DFT results

| Compound | Space group | Case | Theory | Remark | Directionally averaged κL at 300 K (BTE, r2SCAN+U) [W/m-K] | κ_lat along the lowest-conductivity axis (T = 300 K, BTE, r²SCAN+U) [W/m-K] | κ_lat anisotropy ratio (max/min) at 300 K from BTE calculations using r2SCAN with a Hubbard U correction |
|---|---|---|---|---|---|---|---|
| CuCdO2 | C2/m, monoclinic | temperature: 300 | Boltzmann equation in r²SCAN+U | without scattering by spins | 12.11 | 8.83 | 1.86 |